First-principles data

With DFT (PBEsol), we obtain for In2AlAs2Sb (I-4m2) (at 6 GPa) a volume of 25.8 Å³/atom.